{"formula": "Pd2AuGaO5", "sg": "Pm, no. 6", "xc": "DFT-r2SCAN", "energy of formation [eV per atom]": -0.84}
{"formula": "MnOs2B2", "sg": "P-3m1", "xc": "DFT-r2SCAN", "energy of formation [eV per atom]": -0.17}
{"formula": "Cr2Si5O12", "sg": "P-1, no. 2", "xc": "r2SCAN+U", "energy of formation [eV per atom]": -2.81}
{"formula": "Sn2Ge2Sb5", "sg": "P-3m1, no. 164", "xc": "r2SCAN+rVV10", "energy of formation [eV per atom]": 0.07}
{"formula": "V2CuSn", "sg": "C2/m", "xc": "DFT-r2SCAN", "energy of formation [eV per atom]": -0.05}
{"formula": "LaFeC2", "sg": "Cc, no. 9", "xc": "DFT-r2SCAN", "energy of formation [eV per atom]": -0.20}
{"formula": "HgGeMoBr6", "sg": "P-1, no. 2", "xc": "r2SCAN+rVV10", "energy of formation [eV per atom]": -0.60}
{"formula": "Y2O3", "sg": "Fddd, no. 70", "expt.": "Y2O3 (C-type, Ia-3): formation enthalpy -1878.2 kJ/mol (298 K)", "xc": "DFT-r2SCAN", "energy of formation [eV per atom]": -3.67}
{"formula": "Mg2ZrAu", "sg": "P4/mmm, no. 123", "xc": "DFT-r2SCAN", "energy of formation [eV per atom]": -0.27}
{"formula": "CuMgCdInSe4", "sg": "Pc, no. 7", "xc": "r2SCAN+rVV10", "energy of formation [eV per atom]": -0.80}
{"formula": "Pd3InSi4", "sg": "C2/m, no. 12", "xc": "DFT-r2SCAN", "energy of formation [eV per atom]": -0.32}
{"formula": "LaNbS4", "sg": "P2_1/c, no. 14", "xc": "r2SCAN+rVV10", "energy of formation [eV per atom]": -1.65}
{"formula": "Y3CuAs2O2", "sg": "R3m", "xc": "r2SCAN+rVV10", "energy of formation [eV per atom]": -2.32}
{"formula": "Fe2WO6", "sg": "R3m, no. 160", "xc": "r2SCAN+U", "energy of formation [eV per atom]": -1.78}
{"formula": "InOF", "sg": "P21/m", "xc": "r2SCAN+rVV10", "energy of formation [eV per atom]": -2.31}
{"formula": "HfCrSn2", "sg": "P4/nmm, no. 129", "case": "no spin", "xc": "DFT-r2SCAN", "energy of formation [eV per atom]": 0.12}